DFT results

Compound; Space group; Case; Functional; E_form [eV/atom]; lab value
cesium cadmium telluride Cs₂Cd₃Te₄; Ibam; -; PBE0; -0.88; -
fluorite TbO₂; -; 4f electrons in the valence; BLYP; -3.14; formation enthalpy = -971.5 kJ/mol, or -3.356 eV/atom (298 K)
c-Hf₃N₄; -; -; PBE; -1.51; -
Pb₂NbO₂(SeO₃)₂Cl; P2₁; -; HSE06+D3; -1.46; -